DFT results

silver lutetium magnesium telluride (Ag2Lu2MgTe5) (R3m, No. 160) / hybrid DFT (HSE06) / computed minimum direct band gap: 2.37 eV
cesium titanium oxide (Cs2Ti2O5) (C2/m, No. 12) / DFT (r2SCAN) / crystal density: 4.54 g/cc / ΔE vs. competing phases: -16 meV/atom / cohesive energy: 5.67 eV/atom
K2NaMnF6 (P4/mnc) / r2SCAN+U / enthalpy of formation: -3.0 eV/atom
rubidium tungsten oxide (Rb2WO4) (Fddd, No. 70) / DFT (PBE) / enthalpy of formation: -2.2 eV/atom
lithium silver oxide (LiAgO2) (Imm2, No. 44) / DFT (r2SCAN) / enthalpy of formation: -0.8 eV/atom
potassium titanium sulfide (K3TiS4) (P3, No. 143) / r2SCAN+rVV10 / net magnetic moment μ: 0.0 μB per atom
W2HI2Br3 (Ama2, No. 40) / r2SCAN+U+rVV10 / largest local moment: 1.17 Bohr magnetons / saturation magnetic polarisation Js: 0.27 T
NaMnHS (Cc) / r2SCAN+rVV10 / net magnetic moment μ: 0.0 μB per atom
Rh6NaGeAs3 (P-6m2, No. 187) / DFT (r2SCAN) / mean atomic volume: 15 A^3/atom
LuAP (AlLuO3) / DD-RSH-CAM with spin-orbit coupling / computed excess of the smallest direct bandgap over the fundamental bandgap at the DD-RSH-CAM level: 0.00 eV
nickel iron fluoride (NiFeF6) (P-1, No. 2) / r2SCAN+U / enthalpy of formation: -2.2 eV/atom
Mn2NiP6 (Pnnm) / DFT (PBE) / modulus of rigidity: 123 GPa / elastic modulus: 294 GPa
AlNbO4 (Cmcm) / DFT (PBE) / computed minimum direct band gap: 3.72 eV
InCrB2O6 (R-3, No. 148) / r2SCAN+U (remark: the magnetic order is undecided) / largest local moment: 2.48 Bohr magnetons / saturation magnetic polarisation Js: 0.37 T / energy of the lowest non-ferromagnetic order relative to the ferromagnetic state: 0.0 meV per magnetic atom
magnesium beryllium zinc arsenide (MgBeZnAs2) (P3m1, No. 156) / r2SCAN+rVV10 / enthalpy of formation: -0.4 eV/atom
NbC2 (P6/mmm) / DFT (PBE) / crystal density: 3.53 g/cc / ΔE vs. competing phases: 1189 meV/atom / cohesive energy: 6.76 eV/atom / total DOS at the Fermi energy: 0.39 per eV per atom